Simulation summary

LAK gives rock-salt GeC [Fm-3m] (-1.5% biaxial strain in the (001) plane) a DOS within ~0.2 eV of E_F of 0.365 states/eV per atom, a mean magnitude of the group velocity on the Fermi surface of 6.728 10⁵ m/s, an E(ε) − E(0) of 5.129 meV atom⁻¹ and an average in-plane stress (σ_xx + σ_yy)/2 (tensile > 0) of -5.654 GPa.

revTPSS gives NbWMoSi6 [Fmm2] (+2.4% biaxial strain in (001), no Poisson relaxation) a DOS within ~0.2 eV of E_F of 0.303 states/eV per atom.